Computed values

(010) RbAl$_7$O$_2$N$_6$ surface in Cmc2$_1$, No. 36
functional: r2SCAN+rVV10
E$_{vac}$ − E$_{CBM}$ (semilocal DFT): -2.67 eV
ionization energy (IE) calculated with a semilocal XC functional: 1.39 eV

(100) SrCa(O$_2$)$_2$ surface in P2/c, No. 13
functional: r²SCAN
remark: from the mean of two faces 0.4 eV apart
E$_{vac}$ − E$_{CBM}$ (semilocal DFT): 1.44 eV
ionization energy (IE) calculated with a semilocal XC functional: 5.13 eV

lithium uranium oxide (Li$_4$UO$_5$) in I4/m, No. 87, (110) surface plane
functional: r2SCAN+rVV10
remark: about 0.6 eV less on a face of like energy
E$_{vac}$ − E$_{CBM}$ (semilocal DFT): 3.40 eV
ionization energy (IE) calculated with a semilocal XC functional: 5.75 eV

BiO(NO3) in P21/c, (100) surface
functional: r2SCAN+rVV10
E$_{vac}$ − E$_{CBM}$ (semilocal DFT): 4.56 eV
ionization energy (IE) calculated with a semilocal XC functional: 7.67 eV

vanadium molybdenum oxide (V$_2$Mo$_2$O$_{11}$) in P2$_1$/m, No. 11, (001) surface plane
functional: r2SCAN+rVV10
E$_{vac}$ − E$_{CBM}$ (semilocal DFT): 7.22 eV
ionization energy (IE) calculated with a semilocal XC functional: 8.77 eV